Computed values

With PET-OMat-S (machine-learned potential), we obtain for LiSbS2 in Pmmm (under an applied pressure of 8 GPa) an atomic volume of 19.8 Å³ per atom.
Calculations on Sn3SSeTe in I4mm with PBE yield a theoretical bandgap energy of 0.00 eV.
Calculations on aluminum phosphate (AlPO4) in P63mc with PBE yield a lattice parameter along the a axis of 5.349 Å, a lattice parameter c of 8.728 Å, a mass per unit volume of 1.873 g/cm^3 and a mean nearest-neighbour distance of 1.568 Å. In experiments on AlPO4 (berlinite, P3121), the density is 2.62 g/cm³ (calculated from X-ray cell).
Calculations on CaLu2S4 in Fd-3m with PBE yield a formation energy per atom of -2.06 eV per atom.
Calculations on Mg2Cd3O5 in I-4m2 with vdW-DF-cx yield a formation energy per atom of -1.85 eV per atom.
Calculations on Nb3AsP2 in Cm (+2% biaxial strain in (010), no Poisson relaxation) with PBEsol yield an E_strain of 15.73 meV/atom and a mean in-plane normal stress in the tension-positive convention of 7.662 GPa.
Calculations on CoCaO2 in P4/mmm (uniaxially strained by -0.8% along [100]) with SevenNet-l3i5 (machine-learned potential) yield an atomic volume of 12.2 Å³ per atom.
With PBE+U, we obtain for Mn2Co3Li7O12 in C2/m a maximum atom-resolved spin moment of 3.070 μB.
With PBE, we obtain for a 2D sheet of Zr2TiS6 (-2.4% in-plane uniaxial strain perpendicular to the shortest lattice vector) a theoretical lowest direct band-gap energy E_dir of 0.528 eV.
With PBE+U, we obtain for FeNaRb2F5 in P4/mbm a net magnetic moment μ of 0.44 μ_B/atom.
Calculations on CuNi3 in Cmmm with PBEsol yield a near-Fermi-level density of states (DOS, window half-width ≈ 0.2 eV) of 1.337 states/eV per atom, a mean Fermi speed of 2.269 10⁵ m/s, a degree of spin polarisation around E_F of -63.88 % and a maximum atom-resolved spin moment of 0.478 μB.
Calculations on In3P2As in Cm with LDA (remark: doubtful: the gap is so narrow that the bands may be crossed or inverted) yield a theoretical lowest direct band-gap energy E_dir of 0.073 eV.
With PBE+D3(BJ), we obtain for PtVTe4 in C2/m (uniaxially strained by -1.5% along [001]) a net magnetic moment μ of 0.25 μ_B/atom.
Calculations on HfSi2C3 in P3m1 with HSE06@PBE yield a theoretical lowest direct band-gap energy E_dir of 1.825 eV.
Calculations on PtNi2Pd2Si3 in Pm with WC yield a theoretical bandgap energy of 0.00 eV.
Calculations on zinc blende cadmium telluride in F-43m (uniaxially strained by +3.6% along [001]) with rSCAN yield an E_strain of 3.448 meV/atom and a uniaxial stress σ (positive in tension) of 0.953 GPa.
Calculations on SnHfS4 in P-3m1 (cell parameters taken from HfSnSe4) with HSE06 yield a theoretical lowest direct band-gap energy E_dir of 2.609 eV.
With PBE, we obtain for SnSiO4 in P2 an atomic volume of 15.5 Å³ per atom.
With r2SCAN, we obtain for Cu4RbTe3 in P4/mmm ((001) in-plane biaxial strain of +1.5%) an out-of-plane strain ε_⊥ for the (001) orientation of -2.097 %.
With PBEsol, we obtain for CdIn in Pmmn a lattice parameter along the a axis of 3.220 Å, a cell length b of 4.410 Å, a lattice parameter c of 6.466 Å, a mass per unit volume of 8.219 g/cm^3, a mean nearest-neighbour distance of 3.115 Å and a distance from indium to the closest atom in its first coordination shell of 3.121 Å.
Calculations on AlSc2BiO6 in R3 with PBE yield an atomic volume of 12.2 Å³ per atom.
With SCAN, we obtain for W2HfN3 in P-3m1 (under an applied pressure of 16 GPa) a near-Fermi-level density of states (DOS, window half-width ≈ 0.2 eV) of 0.370 states/eV per atom.
With PBE, we obtain for wurtzite boron phosphide in P63mc a theoretical bandgap energy of 1.06 eV. As measured, BP (F-43m) has a band gap of 2.0 eV (298 K).
Calculations on W3Mo in P2/m with PBE yield a near-Fermi-level density of states (DOS, window half-width ≈ 0.4 eV) of 0.522 states/eV per atom.
Calculations on PbZrO3 in Amm2 with LDA yield a hole effective mass m_h* harmonically averaged over directions of 0.543 m₀.
With MEAM (force field), we obtain for CoFe7 in P2/m an atomic volume of 11.7 Å³ per atom.
Calculations on Re2TaTi in Pmmm with PBE yield a formation energy per atom of -0.26 eV per atom.
With PBE, we obtain for Ru2CoNi in P4/mmm an atomic volume of 12.5 Å³ per atom.
Calculations on FeB-type titanium monosilicide in Pnma with PBE yield a near-Fermi-level density of states (DOS, window half-width ≈ 0.2 eV) of 0.309 states/eV per atom.
With PBE, we obtain for ScCu2 in I4/mmm (-1.6% biaxial strain in the (001) plane) a near-Fermi-level density of states (DOS, window half-width ≈ 0.2 eV) of 0.407 states/eV per atom, a mean Fermi speed of 4.856 10⁵ m/s, an E_strain of 3.598 meV/atom and a mean in-plane normal stress in the tension-positive convention of -2.398 GPa.
Calculations on Nb4As3P in P1 (ordered, space group P1, 38% unlike pairs) with SevenNet-0 (machine-learned potential) yield an atomic volume of 17.6 Å³ per atom.
With PBE+U, we obtain for a 2D sheet of cobalt chloride (CoCl2) a CBM depth below vacuum of 4.80 eV.